Computed values

[PBE] Na7LiSe4 (P-43m): isotropic aggregate VS = 2.319 km s⁻¹, θD from the mean sound velocity = 259.9 K
[PBEsol] α-NiS (P63/mmc): average DOS within approximately ±0.4 eV of the Fermi level = 0.705 states/eV per atom